{"compound": "α-cristobalite SiO2(101) with a single-silanol surface concentration of 4.9 × 10¹⁴ cm⁻²", "system": "reaction O-Sn(tBu)(NMe2)2* + H2O → O-Sn(tBu)(NMe2)(OH)* + HNMe2 (co-reactant's ligand exchange; following O-H* + Sn(tBu)(NMe2)3 → O-Sn(tBu)(NMe2)2* + HNMe2; the grafted Sn is bonded to one O of the surface), A_cell = 1.63 nm²", "method": "HSE06-D3(BJ)//r2SCAN+rVV10", "remark": "r2SCAN+rVV10 missed its lab check on barriers", "activation barrier (from the adsorbed state) [eV]": 0.37, "transition-state energy (relative to the separated reactants) [eV]": -0.33, "reverse barrier (from the adsorbed products) [eV]": 0.25, "overall barrier (largest rise from any state to a later one, desorption included) [eV]": 0.67}